Calculated properties

NaCuH3 (Pm-3m) by DFT-PBEsol → net moment 0.00 μB per atom
Ca2ZnAl3 (R-3m) by DFT-PBEsol → net moment 0.00 μB per atom
K2AuBi (P63/mmc) by r2SCAN+rVV10 → net moment 0.00 μB per atom
MgS (P3m1) by DFT-r2SCAN → net moment 0.00 μB per atom
AcOsSi3 (I4mm) by DFT-r2SCAN → net moment 0.00 μB per atom
NaAlSeS (Pna21) by r2SCAN+rVV10 → net moment 0.00 μB per atom
BaMg2RhH8 (P-3m1) by r2SCAN+rVV10 → net moment 0.00 μB per atom
HfTa15O35 (Amm2) by DFT-PBEsol → net moment 0.00 μB per atom
CuInGe2P4 (I-42m) by DFT-r2SCAN → net moment 0.00 μB per atom
Li4MgAl (Immm) by DFT-r2SCAN → net moment 0.00 μB per atom
Cs4Te2Cl3 (P4/mmm) by r2SCAN+rVV10 → net moment 0.00 μB per atom
PdSe6Br2 (P-1) by optB86b-vdW → net moment 0.00 μB per atom
Li4Ba3Si2N6 (C2/m) by DFT-r2SCAN → net moment 0.00 μB per atom
Ca2RhH6 (Fm-3m) by r2SCAN+rVV10 → net moment 0.00 μB per atom
BiSbTeS2 (Pnma) by r2SCAN+rVV10 → net moment 0.00 μB per atom
Li3PO2S2 (P21/c) by DFT-r2SCAN → net moment 0.00 μB per atom
Li3PdH4 (P-6m2) by DFT-r2SCAN → net moment 0.00 μB per atom
Th2Sb2AsS (P4/nmm) by r2SCAN+rVV10 → net moment 0.00 μB per atom
NaAlSiTe4 (I-4) by r2SCAN+rVV10 → net moment 0.00 μB per atom
TiNiPt2 (P4/mmm) by DFT-r2SCAN → net moment 0.00 μB per atom
HgInTe2Br (Pmn21) by r2SCAN+rVV10 → net moment 0.00 μB per atom
BaLaIn2 (Pmmn) by DFT-PBE → net moment 0.00 μB per atom
Li2Rh2PdZn (P-6m2) by DFT-r2SCAN → net moment 0.00 μB per atom
SrPd2P2 (P4/mmm) by DFT-r2SCAN → net moment 0.00 μB per atom